Compound & Space group & Theory & Remark & Enthalpy of formation [eV/atom] \\
\hline
MgCdZn2Te4 & R3m & LDA & doubtful: it includes the strain energy of another functional's geometry & -0.45 \\